{"formula": "tetragonal SrTiO3", "sg": "I4/mcm", "case": "Au on Ti's site, charge 0, spin 1/2, about C1 symmetry, nucleus: O with 1 Ti at 1.83 Å, 1 Au at 2.15 Å and 3 Sr at 2.56 to 2.80 Å, 2.15 Å from the atom with the most spin", "xc": "hybrid DFT (HSE06)", "remark": "this charge is never the stable one; some of the distortion may be the host's own", "¹⁷O principal hyperfine coupling constant (smallest in magnitude) [MHz]": -87.5, "¹⁷O HFC principal value Aii (second largest in magnitude) [MHz]": -87.7, "principal component of A(¹⁷O) with the largest absolute value [MHz]": -171, "core-polarization contribution to the ¹⁷O isotropic hyperfine coupling constant [MHz]": 23.2}
{"formula": "the reaction Ru(C6H6)(chd)* → Ru(chd)* + C6H6* on Ru(10-15) precovered with 5.9 CO per nm²", "case": "1.69 nm² cell, chd: 1,3-cyclohexadiene", "xc": "optB88-vdW//rev-vdW-DF2", "remark": "the same calculation in rev-vdW-DF2 missed its lab check on clean surfaces' barriers; an adsorbate's ring lies on the surface, and has nearly left its metal; the barrier may be too high, as the path starts above the reactants' lowest state", "activation energy (Ea) relative to the adsorbed reactant state [eV]": 0.57}
{"formula": "MgCl2 (10-14)", "case": "ligand transfer Cl* + HI → I* + HCl, which hands I to a top Mg atom (originally bonded to 5 Cl), 1.56 nm² slab cell", "xc": "ωB97M-V//r2SCAN+rVV10", "remark": "not checked against measurements; includes a rearrangement after desorption", "ΔE_des of the gaseous product [eV]": -0.16}
{"formula": "planar-constrained hexagonal h-ZnS with 50% of the cations replaced by Cd", "case": "cell and ions relaxed to zero stress, single Zn24Cd24S48 SQS cell", "xc": "r2SCAN+rVV10", "mean atomic charge of Zn from Bader analysis [e]": 1.00, "mean atomic charge of Cd from Bader analysis [e]": 0.98, "mean atomic charge of S from Bader analysis [e]": -0.99}
{"formula": "AlP (F-43m) with Mg on 3.12% of the Al sites (7.6×10²⁰ cm⁻³)", "case": "periodic array of neutral dopants, at the undoped r2SCAN lattice, no spin-orbit coupling", "xc": "TASK on r2SCAN geometries", "remark": "not checked against measurements", "number of valence-band holes per acceptor": 1}
{"formula": "a-In-Zn-O (cation ratio In:Zn = 5:1)", "case": "O atom (bonded to 3 In and 1 Zn; 3.01 Å from the defect) at an O vacancy holding one H (charge -1; as H on metal; the missing O was bonded to 4 In; nearest metals In at 1.7 Å, In at 2.4 Å, In at 2.4 Å, In at 2.8 Å and Zn at 3.4 Å)", "xc": "DFT (r2SCAN)", "remark": "not checked against measurements; a learned potential made the glass; metals trap two of the electrons, and in HSE06 such forms are almost never as stable as charge +1; without the cell's charged background, about 0.2 eV higher per unit of positive charge; with the core hole its sign may differ", "O 1s XPS binding energy shift (initial-state approximation) referenced to the mean of all O sites in the defect-free film [eV]": 0.10, "defect-induced initial-state shift in the O 1s binding energy of the same atom [eV]": 0.14}
{"formula": "hydroxylated (111) surface of bixbyite-type In2O3 with a bridging OH coverage of 3.4 nm⁻²", "case": "surface O atom (bonded to H and In, and to Ga of the adsorbate; 0.8 Å above the adsorbate-free surface's top heavy atom) beside the adsorbed product of the step O-H* + GaEt3 → O-GaEt2* + C2H6, adsorption density 0.56 nm⁻²", "xc": "PBEsol ΔSCF on r2SCAN+rVV10 geometries", "remark": "its lab check passed, but had no case like this; the product may have lower forms", "O 1s binding energy (referenced to the vacuum level of the adsorbate-free surface, calibrated to one measured line) [eV]": 535.80, "O 1s chemical shift referenced to the substrate's own O 1s line [eV]": 1.74}
{"formula": "a-In-Ga-O (cation ratio In:Ga = 1:5)", "case": "Ga atom (bonded to 5 O; 3.99 Å from the defect) at interstitial H (charge +1; as a hydroxyl; nearest metals Ga at 2.3 Å, In at 2.4 Å, Ga at 2.5 Å, In at 2.7 Å and Ga at 2.8 Å)", "xc": "LAK on r2SCAN geometries", "remark": "such values missed their lab check; a learned potential made the glass", "C_Q (e²qQ/h) of ⁷¹Ga [MHz]": 29.1}
{"formula": "the gas-phase silylation MoF5 + SiH2Cl2 → Mo(SiHCl2)F4 + HF", "xc": "PBE0-D3(BJ)//ωB97X-D3(BJ)", "remark": "not checked against measurements", "Δ‡H at 298 K (doublet PES, referenced to separated reactants) [kJ/mol]": 132.5}
{"formula": "reaction Mo((CH3)3CN)(N(CH3)2)2* → Mo((CH3)3CN)(N(CH3)2)* + N(CH3)2* on Mo/Si-terminated tetragonal MoSi2(110)", "xc": "RPBE//rev-vdW-DF2", "activation energy (Ea) relative to the adsorbed reactant state [eV]": 0.70}
{"formula": "clean β-Si3N4(10-10) surface", "case": "surface Si atom (bonded to 3 N, and to N of the adsorbate; 0.4 Å above the adsorbate-free surface's top heavy atom) beside reacted aniline (split into C6H6N (on Si) and H (on N)), adsorption density 0.76 nm⁻²", "xc": "PBEsol ΔSCF on r2SCAN+rVV10 geometries", "remark": "its lab check passed, but had no case like this; other products may be lower", "Si 2p3/2 binding energy (referenced to the vacuum level of the adsorbate-free surface, calibrated to one measured line) [eV]": 107.59, "Si 2p3/2 chemical shift referenced to the substrate's own Si 2p3/2 line [eV]": 0.31}
{"formula": "C-substituted perovskite BaTiO3 (1 C on Ti sites per 8 formula units)", "case": "single-domain R3m phase at 0 K, strain fixed at the stress-free geometry, pseudocubic a ≤ b ≤ c", "xc": "DFT (PBEsol)", "remark": "the same calculation in r2SCAN+rVV10 missed its lab check; functionals give different forms of the perovskite cell; the cell is polar, so this may be a frozen ferroelectric's response", "⟨εs⟩": 47.1, "static dielectric constant along a": 47.1, "zero-frequency dielectric constant for E ∥ b": 47.1, "c-axis static κ": 47.1}
{"formula": "cubic Mg1 Se4 Zn3", "sg": "P-43m", "case": "P at the Mg position (PMg), alloy with an ordered atomic arrangement", "xc": "hybrid DFT (HSE06)", "zero-phonon line for hole capture in charge state 0 [eV]": 1.76, "Franck–Condon relaxation energy on hole trapping by the 0 charge state [eV]": 0.98, "average phonon energy ⟨ħω⟩ for hole trapping at a defect of charge 0 [meV]": 19, "lower bound to the Huang-Rhys S factor for hole capture at a centre in charge state 0": 53.0, "ΔEb (classical, nonradiative hole capture, q = 0) [eV]": 0.15, "luminescence peak if a centre of charge 0 captures a hole radiatively [eV]": 0.78}
{"formula": "α-cristobalite SiO2(101) with OSiMe3 and OH coverages of 2.4 and 2.4 nm⁻²", "case": "C atom (in a molecule with no bond to the surface; bonded to 3 F and C) of intact adsorbed CF3COOH, adsorption density 0.61 nm⁻²", "xc": "r2SCAN+rVV10", "remark": "one of several forms of this termination; at best metastable, as a reacted form is lower", "distance from C to its nearest bonded F neighbour [angstrom]": 1.33, "longest C–F bond length [angstrom]": 1.34, "C–C bond length [angstrom]": 1.55, "height h above the top non-H atom of the adsorbate-free slab [angstrom]": 0.7}
{"formula": "reactant-side complex (gas-phase ligand exchange, SiHCl(CH3)2 + BH3 → SiH2ClCH3 + BH2CH3)", "case": "singlet spin state", "xc": "ωB97X-D3(BJ)", "entropy relative to the separated reactants at 298 K and 1 bar [J/(mol K)]": -145.7, "length of the additional Si-B bond between the two reactants [angstrom]": 2.16, "Mayer bond order (MBO) of the additional Si–B bond linking the reactants": 0.36, "length of the additional H-B bond between the two reactants [angstrom]": 1.28, "Mayer bond order (MBO) of the additional H–B bond linking the reactants": 0.45, "net charge of the first reactant fragment from Hirshfeld population analysis [e]": 0.19}
{"formula": "hafnium zirconate (HfZrO4)", "sg": "Pc", "case": "Al-H pair (Al_{Hf}–H_{i}), polar orthorhombic phase, Hf and Zr in alternate (001) planes, charge +1, spin 1/2, about C1 symmetry, nucleus: O with 1 H at 0.98 Å, 1 Al at 1.94 Å, 1 Zr at 2.43 Å and 1 Hf at 2.59 Å, 2.48 Å from the atom with the most spin", "xc": "r2SCAN on HSE06 geometries", "remark": "a lower, rearranged state exists", "e²qQ/h for ¹⁷O [MHz]": -4.78, "spin-up minus spin-down electron count in the atom's Voronoi cell [electrons]": 0.074}
{"formula": "gaseous WH3Br2", "xc": "ωB97X-D3(BJ)", "μ [D]": 0.26}
{"formula": "gaseous InBr3(C2H4)", "case": "name: tribromo(ethylene)indium", "xc": "binary-encounter-Bethe (BEB) theory on G0W0 levels//ωB97X-D3(BJ)", "remark": "not checked against measurements", "total ionization cross section at an incident electron energy of 100 eV [Å²]": 20.8, "total ionization cross section at an incident electron energy of 200 eV [Å²]": 16.1, "total ionization cross section at an incident electron energy of 500 eV [Å²]": 9.34, "total ionization cross section at an incident electron energy of 1000 eV [Å²]": 5.65}
{"formula": "FeF3(01-12) surface at its five-coordinated site", "case": "reaction Fe(acac)2* + F* + Sn(acac)2(g) → Fe(acac)3* + SnF(acac)(g) at a top Fe atom (originally bonded to 5 F), 1.33 nm² slab cell", "xc": "RPBE//r2SCAN+rVV10", "remark": "not checked against measurements; a state may be metastable; crowded by its periodic images", "ΔE of ligand uptake [eV]": 2.29}
{"formula": "the first transition state in the aqueous cleavage of the Si-O bond of Si(OH)2-O in the ring Si(OH)2O(SiH2O) (a cluster model of strained SiO2) by HF2⁻ with NH4⁺", "case": "3 further explicit waters, etchant at 1 mol/L, its parts already together, associative path; at this point: Si-F forms and H transfer", "xc": "ωB97M-V/SMD//B3LYP-D4", "Si-O Wiberg bond order (bond to the leaving group)": 0.62, "IAO partial charge of the central Si [e]": 1.89, "q_IAO(leaving O) [e]": -1.02, "Wiberg index for the partially formed Si-F bond": 0.17}
{"formula": "ferroelectric orthorhombic hafnium(IV) oxide", "case": "Ti-O pair (Ti_{Hf}–O_{i}), charge -1, spin 1/2, about C1 symmetry, nucleus: Hf with 8 O at 2.05 to 2.39 Å, 4.37 Å from the atom with the most spin", "xc": "PBEsol on HSE06 geometries", "remark": "this charge is never the stable one; the electron may be partly the host's own; the isotropic part lacks core polarization", "isotropic component of the ¹⁷⁷Hf hyperfine tensor [MHz]": 0.29, "¹⁷⁷Hf anisotropic hyperfine parameter b (A∥ = a + 2b) [MHz]": 2.55}
{"formula": "SiO2/Si(001)", "case": "Si atom (bonded to 3 Si at 2.33 to 2.38 Å and 1 Al at 2.41 Å; bonded to the added Al; 1.9 Å into the Si from the interface) at a Si dangling bond (backed by three Si, a model of the Pb1 centre) with Al in place of the Si (charge 0; 0.8 Å into the Si from the interface) in a stack", "xc": "HSE06 ΔSCF", "remark": "atoms' shifts narrowly missed their lab check; one small model of the interface; the frozen core made Si's shifts 12% too large in test molecules", "Si 2p CLS vs. the same atom with the defect absent [eV]": -0.34}
{"formula": "the reaction 5 TiCl4(g) + 16 SiH2Cl2(g) → Ti5Si3(s) + 13 SiCl4(g) + 16 H2(g)", "xc": "CCSD(T) with measured sublimation enthalpies and rev-vdW-DF2's formation energy of the solid", "ΔH(298 K) of reaction [eV]": -1.69}
{"formula": "Pbcn ZrO2 (010) slab in vacuum (6 cation layers)", "case": "top and bottom surfaces each with 2 H2O added per 26 Å², Miller indices of the 5.0 × 5.6 × 5.2 Å cell", "xc": "r2SCAN+rVV10", "remark": "not checked against measurements; the Pbcn crystal isn't quite a minimum; it may have no barrier to the lower form; only metastable", "cation sublattice layer spacing L1–L2 (L1 at the surface, both faces averaged) [angstrom]": 2.857, "cation sublattice layer spacing L2–L3 (L1 at the surface, both faces averaged) [angstrom]": 2.837, "cation sublattice layer spacing L3–L4 (L1 at the surface, both faces averaged) [angstrom]": 2.832}